{"compound": "one Au atom on free-standing monolayer 1H-MoS2 with two neighbouring S vacancies in the upper face", "system": "where it lands from above", "method": "r²SCAN+rVV10", "Bader charge of Au [e]": -0.23, "Hirshfeld moment of Au [μB]": 0.06, "net spin moment [μB]": 1, "shortest Au-Mo distance [Å]": 2.70}
{"compound": "Au adatom on free-standing graphene with a divacancy having 4 edge C atoms substituted by N", "system": "in its adsorbed configuration", "method": "r²SCAN+rVV10", "Bader charge of Au [e]": 1.07, "Hirshfeld moment of Au [μB]": 0.00, "net spin moment [μB]": 0, "shortest Au-N distance [Å]": 1.96}
{"compound": "one Au atom on free-standing monolayer h-BN with a four-atom hole (one N and its three neighbours) whose 6 rim atoms are replaced by O", "system": "where it lands", "method": "r²SCAN+rVV10", "Bader charge of Au [e]": 0.00, "Hirshfeld moment of Au [μB]": 0.86, "net spin moment [μB]": 1, "shortest Au-O distance [Å]": 3.09, "shortest Au-B distance [Å]": 3.40}
{"compound": "hexagonal TaSi₂", "space_group": "#180", "system": "interstitial gold atom", "method": "DFT (r2SCAN)", "Bader charge of Au [e]": -2.59, "magnetic moment of Au [μB]": 0.0, "relaxation volume [Å³]": 27.8, "shortest Au-Si distance [Å]": 2.26, "shortest Au-Ta distance [Å]": 2.74}